With r2SCAN, we obtain for Ca$_{5}$Ir$_{9}$B$_{2}$Sb$_{2}$ in P$\bar{6}$m2, No. 187 a crystal density of 11.82 g/cm3, an energy above the lowest-energy combination of other phases of 25 meV per atom, a cohesive energy (E$_{coh}$) of 5.75 eV atom⁻¹ and a N(E$_{F}$) of 0.40 per eV per atom.